## bare Rh(111), reaction HfCl4 → HfCl3* + Cl*, 0.99 nm² cell
rev-vdW-DF2//r2SCAN+rVV10 results
remark: not checked against measurements; its electronic state is in doubt; r2SCAN+rVV10's magnetism here may be an artefact
reaction energy (from the separated reactants to the adsorbed products): -2.04 eV